the reaction CH2CHCHCH* → CH2CHCCH* + H* on Ru(10-15) by optB88-vdW//rev-vdW-DF2 (remark: the same calculation in rev-vdW-DF2 missed its lab check) => forward barrier E_a,fwd, referenced to the adsorbed reactant 0.40 eV
low-density amorphous structure of InGaZnO4 at 5.53 grams per cubic centimetre, H atom (neighbours Zn at 1.71 Å (which has 3 O), In at 2.15 Å (5 O); nearest O at 2.63 and 2.70 Å) at an O vacancy holding one H (charge -1; as H on metal; the missing O was bonded to 1 In, 1 Ga and 1 Zn; nearest metals Zn at 1.8 Å, In at 2.4 Å, Ga at 2.8 Å, In at 2.9 Å and Zn at 3.0 Å) by HSE06 on r2SCAN geometries (remark: such values missed their lab check, which had only other elements; a learned potential made the glass; metals trap two of the electrons, and in HSE06 such forms are almost never as stable as charge +1; includes a lasting rearrangement of the glass) => ²H quadrupole coupling constant C_Q 0.052 MHz, quadrupole asymmetry parameter η 0.13